- trigonal HgZn3Si21P3 (No. 164): HSE06 hybrid DFT computed least direct gap 1.37 eV